compound; symmetry; theory; calculated band gap Eg [eV]; experiment
CuWMoO7; No. 5; DFT-HSE06; 2.8; -
Zr3N4; No. 63; DFT-HSE06; 0.7; Zr3N4 (cubic (c-Zr3N4), I-43d): band gap = 1.6 eV
V2Mo2C3; No. 139; DFT-r2SCAN; 0.0; -
AcIn3; No. 194; r²SCAN+rVV10; 0.0; -